DFT results

Calculations on BaAgIn2Ge (Imm2) with HSE12s yield a computed band gap of 0.00 eV. Calculations on Mg2Sn4S5Se (Pmm2) (on the lattice of Mg2Pb4S5Se) with Hartree-Fock (remark: doubtful: the step to a band edge, which was taken from another method's bands, may not hold here) yield a computed smallest direct gap of 6.437 eV. Calculations on Sr2Ga3Al (Cm) with DFT (PBEsol) yield a density of 4.940 g/cm³, a mean distance to the nearest neighbour of 2.841 Å, a lattice constant a of 10.83 Å, a lattice constant b of 4.685 Å, a lattice constant c of 7.663 Å and a β of the conventional cell of 134.6 °. With HSE06 hybrid DFT, we obtain for Al3P2As (C222) a computed band gap of 2.05 eV. With PET-MAD-S 1.6 (machine-learned potential), we obtain for ZnPdSr2N (P4/mmm) a shear modulus (Hill average) of 36.10 GPa, a Young's modulus (Hill average) of 90.74 GPa, an elastic constant C11 of 114.0 GPa, an elastic constant C12 of 26.99 GPa, an elastic constant C13 of 34.91 GPa and an elastic constant C33 of 142.2 GPa. With PET-OMat-S (machine-learned potential), we obtain for Cu4LaCa (Imm2) a bulk modulus of 58 GPa. Calculations on Ca2SnSe3 (P-3m1) with r2SCAN meta-GGA yield a hole mass (harmonic mean over directions) of 0.383 m_e. Calculations on BiRa4P3H4 (R3m) with r²SCAN+rVV10 yield a hole mass (harmonic mean over directions) of 0.284 m_e.